First-principles data

Within PET-OMat-S (machine-learned potential), the (010) face of monoclinic Mg2CdHgTe4 (Cm, No. 8) (11.7 Å thin film) is found to have a surface energy of 0.23 J/m2.

Within PBEsol, the (11-20) surface of CuNiSeTe (R3m) (5.5 Å film) is found to have a surface energy of 0.74 J/m2.

Within r2SCAN+rVV10, the (010) face of orthorhombic TiMo2 (Fmmm, No. 69) (11.4 Å thin film) (remark: doubtful: it includes the strain energy of another functional's geometry) is found to have a surface energy of 2.84 J/m2.

The (100) face of orthorhombic GeSiO4 (Cmmm, No. 65) (15.3 Å thin film) was studied in WC (remark: doubtful: it includes the strain energy of another functional's geometry), where its surface energy equals 1.48 J/m2.

The (100) face of orthorhombic ScZr3Si4 (Imm2, No. 44) (3.8 Å thin film) was studied in PBE, where its surface energy equals 2.17 J/m2.

Within PET-OMat-S (machine-learned potential), the (001) face of CrB-type NiB (4.5 Å thin film) is found to have a surface energy of 2.41 J/m2.

The (110) face of tetragonal GeS2 (I-42d, No. 122) (5.9 Å thin film) was studied in PET-OMat-S (machine-learned potential), where its surface energy equals 0.46 J/m2.

The (010) face of M'-type LuTaO4 (16.2 Å thin film) was studied in MACE-MPA-0 (machine-learned potential), where its surface energy equals 0.80 J/m2.

Within PBEsol, the (001) surface of α-cristobalite SiO2 (P41212) (8.8 Å film) is found to have a surface energy of 2.06 J/m2. Experimentally, SiO2 (phase not stated) has a mean surface energy of 0.2577 J/m² (powder, filler surface in air, sum of dispersion and polar components, gravimetric wetting measurement).

Within r²SCAN, the (11-20) face of rhombohedral HfTa (R-3m, No. 166) (10.6 Å thin film) (remark: doubtful: it includes the strain energy of another functional's geometry) is found to have a surface energy of 2.08 J/m2.

Within Stillinger-Weber (force field), the (010) face of orthorhombic Cd3Se2S (Cmc21, No. 36) (11.0 Å thin film) is found to have a surface energy of 0.71 J/m2.

Within r²SCAN, the (010) face of orthorhombic WMoGeSi3 (Amm2, No. 38) (9.1 Å thin film) is found to have a surface energy of 2.19 J/m2.

Within PBEsol, the (100) surface of LiFeP (P4/nmm) (5.5 Å film) (remark: doubtful) is found to have a surface energy of 1.87 J/m2.

Within PET-OMAD-S (machine-learned potential), the (11-20) surface of WMoC (P3m1) (6.1 Å film) is found to have a surface energy of 3.35 J/m2.

The (100) face of triclinic CuV2O6 (13.3 Å thin film) was studied in vdW-DF-C09 (remark: doubtful: it includes the strain energy of another functional's geometry), where its surface energy equals 0.87 J/m2.

The (11-20) face of rhombohedral RbCd4As3 (R-3m, No. 166) (8.9 Å thin film) was studied in SevenNet-l3i5 (machine-learned potential), where its surface energy equals 0.32 J/m2.

Within PBEsol, the (001) surface of HfTiSi (Cmcm) (10.7 Å film) is found to have a surface energy of 1.64 J/m2.

The (11-20) face of rhombohedral ScAlO3 (R3c, No. 161) (5.1 Å thin film) was studied in LDA (remark: doubtful: it includes the strain energy of another functional's geometry), where its surface energy equals 1.89 J/m2.

Within PBEsol, the (100) face of α-Pt2Si (5.9 Å thin film) is found to have a surface energy of 1.79 J/m2.

The (100) face of orthorhombic MgCdZn3Se5 (Imm2, No. 44) (4.1 Å thin film) was studied in BLYP (remark: doubtful: it includes the strain energy of another functional's geometry), where its surface energy equals 0.23 J/m2.

Within PBEsol, the (100) face of tetragonal InBi (P4/nmm, No. 129) (14.7 Å thin film) is found to have a surface energy of 0.52 J/m2.

The (0001) face of β-Ge3N4 (P63/m, No. 176) (6.2 Å thin film) was studied in PBE, where its surface energy equals 1.85 J/m2.

Within PBE, the (11-20) face of rhombohedral HfZrCN (R3m, No. 160) (4.9 Å thin film) (remark: doubtful: it includes the strain energy of another functional's geometry) is found to have a surface energy of 3.27 J/m2.

The (11-20) surface of C2Si (P3m1) (5.9 Å film) was studied in non-SCC DFTB (tight binding), where its surface energy equals 1.42 J/m2.

The (001) face of karrooite (MgTi2O5) (15.2 Å thin film) was studied in PBE, where its surface energy equals 1.06 J/m2.

Within PBEsol, the (10-10) face of hcp Pd (P63/mmc, No. 194) (4.7 Å thin film) is found to have a surface energy of 1.61 J/m2. In the lab, Pd (fcc, Fm-3m) shows a mean surface energy of 2.1 J/m².

Within PBEsol, the (100) face of monoclinic Pd2Ni3 (C2/m, No. 12) (11.2 Å thin film) (remark: doubtful: it includes the strain energy of another functional's geometry) is found to have a surface energy of 2.25 J/m2.

The (010) face of monoclinic TaNbO5 (P21/m, No. 11) (7.7 Å thin film) was studied in PBE (remark: doubtful: it includes the strain energy of another functional's geometry), where its surface energy equals 0.57 J/m2.

The (100) surface of LiGaS2 (Pna21) (16.4 Å film) was studied in MACE-MPA-0 (machine-learned potential), where its surface energy equals 0.48 J/m2.

Within SCC-DFTB (tight binding), the (10-10) face of 4H hexagonal Ag (5.1 Å thin film) (remark: doubtful) is found to have a surface energy of 1.04 J/m2. In experiments on Ag (Fm-3m), the mean surface energy is 1.14 J/m² (crystal-vapor).

The (11-20) surface of MnFePt (P3m1) (3.9 Å film) was studied in PET-OMat-S (machine-learned potential), where its surface energy equals 1.95 J/m2.

Within PBEsol, the (100) face of naumannite (Ag2Se) (9.0 Å thin film) is found to have a surface energy of 0.30 J/m2.